At the HSE06 level, the (01-12) facet of rhombohedral Rb4CdBr6 (R-3c, rhombohedral) (half a plane of Rb termination above Br, from the bulk band edges) shows an IP of 5.46 eV.
At the r2SCAN+rVV10 level, the (131) facet of monoclinic MgSn5Te6 (C2/m, monoclinic) (Te termination above MgSn5Te4) shows a surface energy σ of 0.34 J/m^2.
According to HSE06, the (111) surface of Ag2CdSnSeS3 (Cm) (ending in Ag over S, from the bulk band edges) has an IP of 6.19 eV.
At the r2SCAN level, the (100) surface of ThAu2In (Fm-3m) (ending in half a plane of Au over ThIn) shows a shift of the outer Au atoms toward the vacuum, relative to the slab midplane of -0.33 Å.